Computed values

| formula | symmetry | case | theory | remark | result |
|---|---|---|---|---|---|
| amorphous InGaZnO_x (In/Ga/Zn molar ratio 1/3/2) | - | O atom (bonded to 1 In, 1 Ga and 1 Zn; 2.81 Å from the defect) at interstitial H (charge +1; as a hydroxyl; nearest metals Zn at 2.2 Å, Zn at 2.4 Å, In at 2.6 Å, Zn at 2.6 Å and Ga at 2.9 Å) | HSE06 on r²SCAN geometries | such values missed their lab check; a learned potential made the glass | ¹⁷O quadrupolar coupling constant C_Q 5.19 MHz |
| 4H-SiC | P63mc | S on C's site next to interstitial F, 4H polytype, charge 0, Cs symmetry | PBEsol at r²SCAN's lattice | - | mean separation of the defect's fluorine atom from 3 neighbouring silicon atoms 1.933 Å |
| SiH2CH3 adsorbed on Si-terminated CoSi2(111) precovered with 9.9 Cl per nm² | - | 1.12 nm² cell | rev-vdW-DF2 | this method missed its lab check on clean surfaces; the surface itself rearranges; the layer rearranges into a higher form than its reference, and a lower one may exist; an adsorbed state may be short-lived; the layer has a lower arrangement that the search missed; may include a further rebuilding of the surface | formation energy referenced to gas-phase CH4, SiH4 and H2 0.95 eV; shift in adsorption energy vs. the clean surface (positive if weaker) 1.59 eV |
| sapphire (Al2O3) | - | nearest-neighbor Hf(Al)–V(O) pair, charge -1, spin 1, about C1 symmetry, nucleus: O with 4 Al at 1.85 to 2.08 Å, 3.24 Å from the atom with the most spin | DFT-HSE06 | the ground state is unsure | ¹⁷O Fermi contact term -19.4 MHz; A_dip(¹⁷O) (A∥ = A_iso + 2A_dip) -2.88 MHz; oxygen-17 quadrupole coupling constant (QCC) 2.31 MHz; EFG asymmetry parameter η 0.67; Voronoi atomic spin population ρ 0.055 electrons; s contribution to the site's PAW-sphere spin magnetisation 0.004 electrons |
| decomposition of surface-bound CHCCHO to surface-bound CHCCO and hydrogen adatom on Rh(100) | - | - | harmonic transition-state theory on r²SCAN+rVV10//rev-vdW-DF2 | the same calculation in rev-vdW-DF2 missed its lab check on barriers | log10 of the forward rate coefficient in s⁻¹ at 200 °C 4.3; log10 of the forward rate coefficient in s⁻¹ at 300 °C 6.1; log10 of the forward rate coefficient in s⁻¹ at 400 °C 7.3; base-10 logarithm of the per-site reverse rate constant in s⁻¹ at 300 °C and unit coverages 4.1; log10 of the reactive sticking coefficient at 300 °C 0.0 |
| an O vacancy with added H near the interface of HfO2 on Ge(001) | - | 0.4 Å into the amorphous HfO2 from interface 1, the upper (001) face of Ge against HfO2 | DFT-HSE06 | one site in one model; a nearby site is lower; a lower state of another sort isn't counted; includes a wider rearrangement of the stack; a lower structure may be missing; a broken-symmetry spin state; not checked against measurements | energy gain on capture of a free H atom (positive if bound) without change of the charge state +2 3.90 eV |
| diffusion of the pair of substitutional Sb and a vacancy on Si sites in bulk MnP-type NiSi | - | - | DFT-r2SCAN | not checked against measurements | Em 1.48 eV |
| gaseous Mo(NCMe)2 | - | name: bis(acetonitrile)molybdenum | B2GP-PLYP-D3(BJ)//ωB97X-D3(BJ) | not checked against measurements | first vertical ionization energy 7.46 eV; adiabatic ionisation energy to the rearranged cation 5.31 eV; electron affinity at the fixed neutral geometry 0.88 eV |
| Si(110) surface with each topmost Si atom bonded to one H atom | - | etch step (*Si)(*SiH)2SiH + H2O(g) + NH3(g) → (*Si)(*SiH)2Si(OH) + H2(g) + NH3(g) (H2O replacing H, with NH3 as the proton's relay), supercell cross-section 1.25 nm² | HSE06-D3(BJ)//r²SCAN+rVV10 | not checked against measurements | ΔE_ads of the co-adsorbed reactant pair (negative if favorable) -0.57 eV; net energy change from isolated reactants to isolated products -0.48 eV; energy change on forming the adsorbed products from the separated reactants -0.59 eV; energy required to desorb both gaseous products 0.11 eV |
| amorphous In-Zn-O with In:Zn = 1:2 | - | O atom (bonded to 2 In and 2 Zn; 3.16 Å from the defect) at interstitial H (charge +1; as a hydroxyl; nearest metals Zn at 2.4 Å, Zn at 2.5 Å, Zn at 2.6 Å, Zn at 2.7 Å and In at 2.7 Å) | DFT-r2SCAN | such values missed their lab check; a learned potential made the glass | ¹⁷O quadrupolar coupling constant C_Q 1.77 MHz; EFG asymmetry parameter η 0.56 |
| zincblende GaAs | F-43m, #216 | nearest-neighbor Ga(As)–O(As) pair, spin-1/2 center with charge 0 and roughly C1 symmetry | PBEsol on HSE06 geometries | - | total spin population on the As atoms 0.43 electrons; total spin population on the Ga atoms 0.56 electrons; total spin population on the O atoms 0.00 electrons |
| porous OSG (SiCOH) network of composition Si27C18O45H54 with three Si atoms for every two methyl groups | - | reaction Si-CH3 + H2S → Si-SH + CH4 of one molecule with one Si-CH3 bond, one site picked for a low-lying TS, d(Si–C) = 1.84 Å, attacked Si bound to 3 O + 1 C, leaving C to 3 H + 1 Si, ∠Si–C–X = 111°, 111°, 112° | PBE0-D3(BJ) on r²SCAN+rVV10 geometries | barely checked against measurements; the glass is a bond-switching model; probably about 0.2 eV too low, to judge by coupled cluster on molecules | reaction barrier measured from the free molecule and the empty glass 2.10 eV; activation energy Ea from the lowest-energy pre-reaction state at the bond 2.47 eV |
| α-cristobalite SiO2(101) with a single-silanol surface concentration of 4.9 × 10¹⁴ cm⁻² | - | reaction O-H* + BH3 → O-BH2* + H2 (first ligand exchange), slab area 1.63 nm² per cell | RPBE//r²SCAN+rVV10 | r2SCAN+rVV10 missed its lab check on barriers | barrier height ΔE‡ referenced to the adsorbed reactant state 0.99 eV; energy of the activated complex with the isolated reactants taken as zero 0.49 eV; reverse activation energy relative to the adsorbed products 1.57 eV |
| RhSi | Pnma | Au migration by the vacancy mechanism, on Si's site, paired with a vacancy of Si, axes b < a < c | RPBE on r²SCAN geometries | not checked against measurements | impurity–vacancy binding energy (positive if attractive) 0.56 eV |
| reaction SiH4* + Cl* -> SiH3* + HCl* on silicon-terminated NiSi2(111) precovered with 9.5 Cl/nm² | - | cell cross-section 1.15 nm^2 | harmonic transition-state theory on optB88-vdW//rev-vdW-DF2 | the same calculation in rev-vdW-DF2 missed its lab check on clean surfaces' barriers; the surface itself rearranges; the layer rearranges into a higher form than its reference, and a lower one may exist; the barrier may be too high, as the path starts above the reactants' lowest state | base-10 logarithm of the per-site reverse rate constant in s⁻¹ at 300 °C and unit coverages -9.3 |
| TiSi2 | Fddd, #70 | unsupported (001) film with a thickness of 2.98 nm, made, a < b < c setting, 14 atomic layers thick, ordered F adlayer of 5.1 atoms/nm² on the top surface, T = 300 K, transport along [1-10], projected onto atomic spheres | DFT-r2SCAN | - | layer-resolved ballistic conductance fraction (layer 6 from the top, mixed Ti–Si plane) 7.8 %; layer-resolved ballistic conductance fraction (layer 7 from the top, mixed Ti–Si plane) 7.9 %; layer-resolved ballistic conductance fraction (layer 8 from the top, mixed Ti–Si plane) 7.7 %; layer-resolved ballistic conductance fraction (layer 9 from the top, mixed Ti–Si plane) 7.3 %; layer-resolved ballistic conductance fraction (layer 10 from the top, mixed Ti–Si plane) 6.6 %; layer-resolved ballistic conductance fraction (layer 11 from the top, mixed Ti–Si plane) 6.3 % |
| zinc blende ZnO with Ce on 2.08% of the cation sites and compensating vacancies on 2.08% of the cation sites | - | stress-free, one quasi-random Zn46CeO48 cell | r²SCAN+rVV10 | - | cell volume per cation 23.39 Å^3 |
| cubic Y2O3 | Ia-3, #206 | nearest-neighbor Ca(Y)–H(i) pair, charge -1, spin 1/2, on the Y site with 6 O at a mean 2.28 Å, about C1 symmetry, nucleus: O with 4 Y at 2.25 to 2.32 Å, 2.76 Å from the atom with the most spin | DFT-HSE06 | this charge is never the stable one | ¹⁷O Fermi contact term -6.65 MHz; A_dip(¹⁷O) (A∥ = A_iso + 2A_dip) -4.17 MHz; oxygen-17 quadrupole coupling constant (QCC) -0.76 MHz; EFG asymmetry parameter η 0.61; Voronoi atomic spin population ρ 0.023 electrons; s contribution to the site's PAW-sphere spin magnetisation 0.001 electrons |
| diamond-cubic Ge | Fd-3m, #227 | nearest-neighbor Al(Ge)–S(Ge) pair, at the measured lattice, charge +1, atom: Ge with 3 Ge at 2.43 to 2.46 Å and 1 Al at 2.45 Å, 2.5 Å from the defect | HSE06 ΔSCF on r²SCAN geometries | such values missed their lab check; one k-point can split like atoms by about 0.3 eV | Ge 2p binding energy shift with respect to the pristine bulk -0.18 eV |
| gas-phase protolysis Ti(CH3)(NH2)Cp2 + NH3 → Ti(NH2)2Cp2 + CH4 | - | - | transition-state theory with Eckart tunneling on PBE0-D3(BJ)//ωB97X-D3(BJ) | the same calculation in ωB97M-V missed its lab check on rates | log₁₀[k∞(100 °C)/(cm³ molec⁻¹ s⁻¹)] -33.5; log₁₀[k∞(200 °C)/(cm³ molec⁻¹ s⁻¹)] -29.2; log₁₀[k∞(300 °C)/(cm³ molec⁻¹ s⁻¹)] -26.3; log₁₀[k∞(400 °C)/(cm³ molec⁻¹ s⁻¹)] -24.3 |
| the aqueous oxidation of the Si-Si bond of SiH3-SiH3 (a cluster model of silicon) by HO2⁻ | - | 6 further explicit waters, etchant at 1 mol/L, multistep oxidation | ωB97M-V/SMD//B3LYP-D4 | this method missed its lab check | gas-phase electronic energy component of the Gibbs free energy of activation at 25 °C -40.7 kJ/mol; ΔΔG‡_solv (continuum model, 25 °C) 53.3 kJ/mol; ZPE part of the Gibbs barrier (25 °C) 5.9 kJ/mol; thermal enthalpy contribution to ΔG‡ at 25 °C 2.5 kJ/mol; entropic component of the activation free energy (−TΔS, 25 °C) 42.8 kJ/mol |
| second transition state of water attack on the SiO2 model cluster Si(OH)F2-OSiH3 in aqueous solution (Si–O cleavage pathway) | - | 2 further explicit waters, in pure water, associative path; at this point: H transfer | B3LYP-D4/C-PCM | - | Si–O_LG distance (LG: leaving group) 1.818 Å; unsigned wavenumber of the imaginary mode 528 cm-1 |
| vapor-phase conversion of SiH(OCH3)3 and BH3 into SiH2(OCH3)2 and BH2OCH3 by exchange of ligands | - | - | ωB97X-D3(BJ) | - | ΔS‡(298 K, 1 bar) relative to separated reactants on the singlet surface -180.5 J/(mol K); ΔE_ZPE (singlet TS minus separated reactants) 18.4 kJ/mol |
| complex-formation step [Cd(CH2N5)(H2O)5]⁺ + CH2N5⁻ → [Cd(CH2N5)2(H2O)4] + H2O in aqueous medium | - | ligand, in any protonation state: 5-aminotetrazolate | LC-ωPBE-D3(BJ)/SMD//B3LYP-D4 with no outer waters | the same calculation in ωB97M-V/SMD missed its lab check; the method's mean absolute error on like measurements is 10.4 log units | log stability constant (log₁₀ K) at 25 °C 4.5 |